Computed values

compound & symmetry & system & method & remark & result \\
\hline
ZnSiSb2 & I-42d & Si-site P (P_Si) & hybrid DFT (HSE06) & - & transition level above valence band (+1/0) 0.78 eV; transition level below conduction band (+1/0) 0.40 eV; transition level above valence band (0/-1) 1.00 eV; transition level below conduction band (0/-1) 0.17 eV \\
Pr4Ga2O9 & P21/c & Si on Ga's site, site 4e at 0.28 0.69 0.87 & hybrid DFT (HSE06) & 4f levels left out & transition level above valence band (+1/-1) 4.41 eV; transition level below conduction band (+1/-1) 0.74 eV \\